First-principles data

r2SCAN+U run on SrMgNiF₆ (space group No. 163) finished: electron occupation of the 3d subshell per nickel atom = 8.1, nickel 3d band centre (filled states only, valence band top at zero) = -1.33 eV, electron occupation of the 2p subshell per fluorine atom = 5.8, fluorine 2p band centre (filled states only, valence band top at zero) = -2.63 eV
r2SCAN+rVV10 run on C₁₂H₁₂N₂Te₂ (space group No. 2) finished: 45 component of the elastic stiffness tensor in Voigt notation = -3.5 GPa, 46 component of the elastic stiffness tensor in Voigt notation = -1.1 GPa, 56 component of the elastic stiffness tensor in Voigt notation = 1.2 GPa
r2SCAN+rVV10 run on Ag₄GeTe₃ (space group No. 9) finished: 46 component of the elastic stiffness tensor in Voigt notation = -3.2 GPa
r²SCAN run on Ca₄Zn₃Si (space group No. 25) finished: average Bader volume of Ca = 16.5 Å^3, average Bader volume of Zn = 34.4 Å^3, average Bader volume of Si = 36.9 Å^3
r²SCAN run on TlIn2NpI6 (space group R3), 237Np Mössbauer spectrum finished: Np Mössbauer isomer shift with respect to NpAl₂ = 28 mm/s
r2SCAN+rVV10 run on alpha-hafnium nitride iodide finished: closest Hf–N contact distance = 2.13 angstrom, closest Hf–I contact distance = 2.94 angstrom
r2SCAN+rVV10 run on Sr₃Pd₄Bi₂ (space group No. 12) finished: imaginary part of the interband dielectric function at 3 eV = 8.5, imaginary part of the interband dielectric function at 5 eV = 5.7
r²SCAN run on Sr₂SnGe (space group No. 11) finished: atomic volume = 32 Å³/atom
r2SCAN+rVV10 run on ZrBi (space group No. 129) finished: formation enthalpy = -0.5 eV atom⁻¹
HSE run on Rb2SiTeSe2 (space group C2/m) finished: theoretical smallest direct band-gap energy E_g,dir = 2.65 eV, theoretical E_gap with SO coupling = 2.32 eV, theoretical lowest direct bandgap including spin-orbit interaction = 2.49 eV
r2SCAN+rVV10 run on BaPdAuBi2 (space group P21/m) finished: average Bader volume of Ba = 27.4 Å^3, average Bader volume of Pd = 23.9 Å^3, average Bader volume of Au = 26.2 Å^3, average Bader volume of Bi = 28.8 Å^3
r²SCAN run on Y3Mg3IrPdCu (space group P-6) finished: bulk elastic modulus = 76 GPa